Calculated properties

Compound; System; Functional; Remark; E_seg, energy with the dopants at the segregated site minus that with them at the film center [eV per Sm]
vacuum-separated ZrO2 (-111) slab containing 6 cation layers and constructed from the monoclinic structure (space group P21/c); clean surfaces, 2 Sm substituting for Zr and 1 O vacancy per 44 Å² cell, dopants in the surface cation layer; r2SCAN+rVV10; this method missed its lab check; -1.139